{"formula": "monoclinic HfO2", "sg": "P21/c", "case": "P on O's site, on the O site with 3 Hf neighbours at a mean 2.08 Å, net spin 1 μB at charge +6 and 0 μB at charge +5, in a metastable form at charge +5", "xc": "DFT-r2SCAN", "remark": "it has rearranged away from the named sites; one charge is never the lowest (negative U); an unsure charge correction; such values missed their lab check", "Franck–Condon relaxation energy in charge state +5 after a vertical transition from charge state +6 [eV]": 2.09}
{"formula": "β-Si3N4", "sg": "No. 176", "case": "germanium–vacancy complex (Ge_Si–v_N), N site in a shell of 3 Si, mean radius 1.73 Å, charge states +1 and 0 with net moments of 0 μB and 1 μB respectively, the +1 state being metastable", "xc": "DFT-r2SCAN", "remark": "such values missed their lab check", "Franck–Condon relaxation energy in charge state +1 after a vertical transition from charge state 0 [eV]": 0.94, "HR factor, q = +1, starting at the q = 0 geometry": 22, "1D effective phonon energy ħΩ, charge +1, +1/0 CCD [meV]": 36, "Franck–Condon relaxation energy in charge state 0 after a vertical transition from charge state +1 [eV]": 0.97, "HR factor, q = 0, starting at the q = +1 geometry": 21, "1D effective phonon energy ħΩ, charge 0, +1/0 CCD [meV]": 38}
{"formula": "α-GaN", "case": "cadmium–vacancy complex (Cd_Ga–v_N), total spin moment of 1 μB in the +1 charge state and 0 μB in the 0 charge state", "xc": "DFT-r2SCAN", "remark": "one charge is never the lowest (negative U); from an extrapolated curve; such values missed their lab check", "Franck–Condon relaxation energy in charge state +1 after a vertical transition from charge state 0 [eV]": 0.51, "HR factor, q = +1, starting at the q = 0 geometry": 21}
{"formula": "4H-SiC", "case": "magnesium–vacancy complex (Mg_Si–v_C), hk pair with h on the C sublattice and k on the Si sublattice, net magnetic moment 0 μB when the charge is 0 and 1 μB when it is -1", "xc": "DFT-HSE06", "remark": "such values missed their lab check", "Franck–Condon relaxation energy in charge state 0 after a vertical transition from charge state -1 [eV]": 0.48, "HR factor, q = 0, starting at the q = -1 geometry": 10, "1D effective phonon energy ħΩ, charge 0, 0/-1 CCD [meV]": 41, "Franck–Condon relaxation energy in charge state -1 after a vertical transition from charge state 0 [eV]": 0.43, "HR factor, q = -1, starting at the q = 0 geometry": 9.3, "1D effective phonon energy ħΩ, charge -1, 0/-1 CCD [meV]": 40}
{"formula": "wurtzite AlN", "sg": "No. 186", "case": "beryllium–vacancy complex (Be_Al–v_Al), total spin moment of 0 μB in the -2 charge state and 1 μB in the -3 charge state", "xc": "HISS", "remark": "the spin is unsure; may be a broken-symmetry spin state; the pair isn't bound at some charges; such values missed their lab check", "Franck–Condon relaxation energy in charge state -2 after a vertical transition from charge state -3 [eV]": 0.89, "HR factor, q = -2, starting at the q = -3 geometry": 14, "1D effective phonon energy ħΩ, charge -2, -2/-3 CCD [meV]": 58, "Franck–Condon relaxation energy in charge state -3 after a vertical transition from charge state -2 [eV]": 0.92, "HR factor, q = -3, starting at the q = -2 geometry": 14, "1D effective phonon energy ħΩ, charge -3, -2/-3 CCD [meV]": 61}
{"formula": "diamond cubic Si", "sg": "No. 227", "case": "substitutional nickel (Ni_Si), total spin moment of 1 μB in the +1 charge state and 0 μB in the 0 charge state", "xc": "HISS", "remark": "the spin is unsure; a lower electronic state was found; such values missed their lab check", "Franck–Condon relaxation energy in charge state +1 after a vertical transition from charge state 0 [eV]": 0.18, "HR factor, q = +1, starting at the q = 0 geometry": 12, "1D effective phonon energy ħΩ, charge +1, +1/0 CCD [meV]": 14, "Franck–Condon relaxation energy in charge state 0 after a vertical transition from charge state +1 [eV]": 0.22, "HR factor, q = 0, starting at the q = +1 geometry": 12, "1D effective phonon energy ħΩ, charge 0, +1/0 CCD [meV]": 18}
{"formula": "ZnGaInO4", "sg": "No. 10", "case": "tin–vacancy complex (Sn_In–v_O), ordered cations, In-site coordination 6 O (2.19 Å mean) and O-site coordination 3 In + 1 Zn (2.12 Å mean), magnetic moment 1 μB at charge +2 and 0 μB at charge +1", "xc": "HISS", "remark": "one charge is never the lowest (negative U); the pair isn't bound at some charges; such values missed their lab check", "Franck–Condon relaxation energy in charge state +2 after a vertical transition from charge state +1 [eV]": 1.21, "HR factor, q = +2, starting at the q = +1 geometry": 43, "1D effective phonon energy ħΩ, charge +2, +2/+1 CCD [meV]": 24, "Franck–Condon relaxation energy in charge state +1 after a vertical transition from charge state +2 [eV]": 1.08, "HR factor, q = +1, starting at the q = +2 geometry": 37, "1D effective phonon energy ħΩ, charge +1, +2/+1 CCD [meV]": 24}
{"formula": "α-quartz SiO2", "sg": "No. 154", "case": "phosphorus-on-oxygen substitution (P_O), total spin moment of 2 μB in the +1 charge state and 1 μB in the 0 charge state", "xc": "DFT-HSE06", "remark": "the spin is unsure; such values missed their lab check", "Franck–Condon relaxation energy in charge state +1 after a vertical transition from charge state 0 [eV]": 1.20, "HR factor, q = +1, starting at the q = 0 geometry": 32, "1D effective phonon energy ħΩ, charge +1, +1/0 CCD [meV]": 30, "Franck–Condon relaxation energy in charge state 0 after a vertical transition from charge state +1 [eV]": 1.30, "HR factor, q = 0, starting at the q = +1 geometry": 33, "1D effective phonon energy ħΩ, charge 0, +1/0 CCD [meV]": 32}
{"formula": "zincblende SiGe", "case": "nitrogen-on-silicon substitution (N_Si), ordered-alloy cell, spin magnetization 1 μB with defect charge 0 and 0 μB with defect charge -1, defect charge -1 taken in a metastable atomic arrangement", "xc": "DFT-HSE06", "remark": "the same atoms are lower as another defect; such values missed their lab check", "Franck–Condon relaxation energy in charge state 0 after a vertical transition from charge state -1 [eV]": 0.04, "HR factor, q = 0, starting at the q = -1 geometry": 1.4, "1D effective phonon energy ħΩ, charge 0, 0/-1 CCD [meV]": 26, "Franck–Condon relaxation energy in charge state -1 after a vertical transition from charge state 0 [eV]": 0.04, "HR factor, q = -1, starting at the q = 0 geometry": 1.3, "1D effective phonon energy ħΩ, charge -1, 0/-1 CCD [meV]": 26}